Simulation summary

formula; symmetry; theory; result
NiPSe; P213; r2SCAN; "ε1 at 633 nm 10; optical dielectric constant (imaginary part, 633 nm) 15"
Zr2TiSe4; #12; r2SCAN; elastic stiffness constant C46 12.5 GPa